r2SCAN+U+rVV10 run on potassium strontium copper chloride KSrCu2Cl6 [P-1] finished: saturation magnetic polarisation Js = 0.040 T, spin polarization of the density of states at the Fermi level = -100 %
r²SCAN run on Rb2IrTe3O12 [C2/m] finished: saturation magnetic polarisation Js = 0.045 T